DFT results

HSE06 on r²SCAN+rVV10 geometries run on polar Pca2₁ HfO2 containing Mg on 3.12% of cation sites together with compensating O-site vacancies on 1.56% of O sites, clamped to the polar phase's (111) plane at -1% biaxial strain, in its own lowest orientation, one quasi-random Hf31MgO63 cell (remark: not checked against measurements) finished: calculated energy band gap (counting any defect levels) = 5.39 eV